We ran HSE06 on the oxygen-sulfur pair (ON–SN) in cubic BN (F-43m) (charge +1, spin 1/2, about Cs symmetry, nucleus: N with 4 B at 1.53 to 1.58 Å, 4.0 Å from the atom with the most spin) (remark: this charge is never the stable one; the sign means little, as η is near 1) and found that its quadrupole coupling eQVzz/h of ¹⁴N is -0.43 MHz and its field-gradient asymmetry η is 0.97.

We ran r²SCAN on HSE06 geometries on Li on Al's site next to a vacancy of N in wurtzite AlN (P63mc) (charge -2, spin 1/2, about Cs symmetry, nucleus: N with 4 Al at 1.86 to 1.94 Å, 4.79 Å from the atom with the most spin, mean of 2 alike) and found that its quadrupole coupling eQVzz/h of ¹⁴N is 0.14 MHz and its net spin on the atom (in its Voronoi cell) is 0.051 electrons.